crystal & system & theory & remark & standard Gibbs energy change at 25 °C [kJ/mol] \\
\hline
the aqueous conversion of [Ti(C6H4O2)2(OH)(H2O)]⁻ (distorted octahedral, singlet, ligand bound by 4 phenolic O) to [Ti(C6H4O2)(C6H5O2)(OH)2(H2O)]⁻ (octahedral, singlet, ligand bound by 3 phenolic O, protonated at phenolic O) & balanced by liquid water; ligand, in any protonation state: catecholate & ωB97M-V/SMD//B3LYP-D4 with no outer waters & not checked against measurements & 13.2 \\
aqueous conversion of [La(NO3)(OH)(H2O)6]⁺ (distorted dodecahedral, singlet, ligand bound by 1 O) to [La(NO3)(OH)(H2O)5]⁺ (dodecahedral, singlet, ligand bound by 2 O) & balanced by liquid water; ligand, in any protonation state: nitrate & ωB97M-V/SMD//B3LYP-D4 with no outer waters & not checked against measurements & -15.0 \\
aqueous conversion of [Y(C2H4NO2)(OH)(H2O)5]⁺ (square antiprismatic, singlet, ligand bound by 1 amine N and 1 carboxyl O) to [Y(C2H4NO2)(OH)(H2O)6]⁺ (square antiprismatic, singlet, ligand bound by 1 carboxyl O) & balanced by liquid water; ligand, in any protonation state: glycinate & ωB97M-V/SMD//B3LYP-D4 with 12 explicit outer waters and a learned potential's vibrations & not checked against measurements; unsure by about 10 kJ/mol & 9.0 \\
aqueous conversion of [Ce(C6H6NO6)(H2O)5] (distorted capped square antiprismatic, doublet, ligand bound by 1 amine N and 3 carboxyl O) to [Ce(C6H6NO6)(H2O)2] (trigonal prismatic, doublet, ligand bound by 1 amine N and 3 carboxyl O) & balanced by liquid water; ligand, in any protonation state: nitrilotriacetate & LC-ωPBE-D3(BJ)/SMD//B3LYP-D4 with no outer waters & not checked against measurements & -7.8 \\
aqueous conversion of [ScCl2(OH)(H2O)3] (distorted octahedral, singlet) to [ScCl2(OH)(H2O)4] (pentagonal bipyramidal, singlet) & liquid water as the balancing species & LC-ωPBE-D3(BJ)/SMD//B3LYP-D4 with no outer waters & not checked against measurements & 34.6 \\
aqueous conversion of [CuF2(H2O)4]⁺ (octahedral, triplet) to [CuF2(H2O)3]⁺ (square pyramidal, singlet) & liquid water as the balancing species & ωB97M-V/SMD//B3LYP-D4 with no outer waters & not checked against measurements & 45.4 \\
aqueous conversion of [Hf(H3SiO4)2(H2O)6]²⁺ (dodecahedral, singlet, ligand bound by 2 O, protonated at O ×6) to [Hf(H3SiO4)2(H2O)5]²⁺ (pentagonal bipyramidal, singlet, ligand bound by 2 O, protonated at O ×6) & balanced by liquid water; ligand, in any protonation state: silicate & r2SCAN-D4/SMD//B3LYP-D4 with no outer waters & not checked against measurements & -14.6 \\
aqueous conversion of [Sn(HPO4)(OH)(H2O)]⁻ (trigonal pyramidal, singlet, ligand bound by 1 phosphoryl O, protonated at phosphoryl O) to [Sn(H2PO4)(OH)2(H2O)]⁻ (seesaw, singlet, ligand bound by 1 phosphoryl O, protonated at phosphoryl O ×2) & balanced by liquid water; ligand, in any protonation state: phosphate & ωB97M-V/SMD//B3LYP-D4 with 12 explicit outer waters and a learned potential's vibrations & not checked against measurements; unsure by about 10 kJ/mol & 25.0 \\
aqueous conversion of [Hg(NO3)2(H2O)4] (octahedral, singlet, ligand bound by 2 O) to [Hg(NO3)2(H2O)3] (trigonal bipyramidal, singlet, ligand bound by 2 O) & balanced by liquid water; ligand, in any protonation state: nitrate & ωB97M-V/SMD//B3LYP-D4 with 12 explicit outer waters and a learned potential's vibrations & not checked against measurements; unsure by about 10 kJ/mol & 8.0 \\
aqueous conversion of [Hf(C2H3NO2)(OH)4]²⁻ (distorted octahedral, singlet, ligand bound by 1 O on N and 1 carbonyl O) to [Hf(C2H4NO2)(OH)5]²⁻ (octahedral, singlet, ligand bound by 1 O on N, protonated at amide N) & balanced by liquid water; ligand, in any protonation state: acetohydroxamate & PBE0-D3(BJ)/SMD//B3LYP-D4 with no outer waters & not checked against measurements & 8.7 \\
the aqueous conversion of [Ru(C2O4)(OH)(H2O)3]⁻ (octahedral, singlet, ligand bound by 2 carboxyl O) to [Ru(C2O4)(OH)(H2O)4]⁻ (octahedral, singlet, ligand bound by 1 carboxyl O) & balanced by liquid water; ligand, in any protonation state: oxalate & LC-ωPBE-D3(BJ)/SMD//B3LYP-D4 with no outer waters & not checked against measurements & 33.0 \\
the aqueous conversion of [Ca(C6H5O2)(H2O)5]⁺ (pentagonal bipyramidal, singlet, ligand bound by 1 phenolic O and 1 phenolic OH, protonated at coordinated phenolic O) to [Ca(C6H5O2)(H2O)6]⁺ (dodecahedral, singlet, ligand bound by 1 phenolic O and 1 phenolic OH, protonated at coordinated phenolic O) & balanced by liquid water; ligand, in any protonation state: catecholate & LC-ωPBE-D3(BJ)/SMD//B3LYP-D4 with no outer waters & not checked against measurements & 9.4 \\